MgIn2N2 [P63/mmc]
functional: HSE
calculated band gap: 1.1 eV

Cs2F5Sm [Pnma]
functional: GW (G₀W₀@r2SCAN)
remark: 4f levels left out
calculated band gap: 10.5 eV

Al32N31Sb [P-43m]
functional: r²SCAN
calculated band gap: 1.8 eV

Ba15VP48 [P1]
functional: HSE
calculated band gap: 1.8 eV